| crystal | system | method | remark | energy difference between polarization states (up minus down) [J m⁻²] |
|---|---|---|---|---|
| orthorhombic (Pca2_1) Hf0.5Zr0.5O2(001) ferroelectric capacitor with O-terminated RuO2(100) electrodes at zero bias | 8 cation planes thick, ordered alloy, rutile RuO2 strained to fit the film, abrupt single-domain model, polarization counted from cubic fluorite, with 1/2 O added and 1/2 H added for each outermost cation at its top interface | LDA on r²SCAN+rVV10 geometries | not checked against measurements; an energy is sensitive to spin | -0.85 |